DFT results

Within r²SCAN, Li$_2$SiS$_3$ [Cmc2$_1$, No. 36] is found to have a longest Li–neighbour distance in the first coordination sphere of 2.519 angstrom.
Within r²SCAN, LiO$_8$ [Cm, No. 8] (at p = 3 GPa) (remark: doubtful: two programs disagree under PBEsol) is found to have a longest Li–neighbour distance in the first coordination sphere of 2.162 angstrom.
Within r²SCAN, Li$_3$ClI$_2$ [Imm2, No. 44] is found to have a longest Li–neighbour distance in the first coordination sphere of 2.464 angstrom.
Li$_3$RhO$_4$ [Cmmm, No. 65] (ε$_{biax}$ = -1% in the (010) plane) was studied in HSE06, where its longest Li–neighbour distance in the first coordination sphere equals 2.158 angstrom and its out-of-plane strain normal to (010) equals 0.908 %.